DFT results

* Sc$_2$RuSi$_2$ (20$\bar{1}$) surface (C2/m): DFT-PBEsol γ$_{surf}$ 1.37 J/m2
* thallium gallium ditelluride (TlGaTe$_2$) (I4/mcm): DFT-HSE06 calculated minimum direct band gap 1.01 eV, calculated band-gap energy (incl. SOC) 0.81 eV; vs experiment: band gap = 1.2 eV (indirect)
* Li$_{24}$CuNb$_7$O$_{28}$ (P1): DFT-r2SCAN net magnetization 0.00 Bohr magnetons per atom
* PdAl$_7$Ru$_8$O$_{32}$ (P$\bar{1}$): DFT-r2SCAN cell volume per atom 9.9 Å³/atom
* PbMg26Se27 (Fm-3m), (100) surface: DFT-r2SCAN γ$_{surf}$ 0.37 J/m2
* Ca$_3$Pt$_2$P$_3$ (Cmcm): DFT-r2SCAN cell volume per atom 20.3 Å³/atom
* antiperovskite La$_3$InO (Pm$\bar{3}$m): r2SCAN+rVV10 density 7.01 g/cm^3, energy relative to competing phases -75 meV atom⁻¹, crystal binding energy relative to isolated atoms 5.26 eV per atom, electronic density of states at the Fermi level N(E$_F$) 0.52 per eV per atom
* ErRhGe (Pnma): DFT-r2SCAN K$_0$ 134 GPa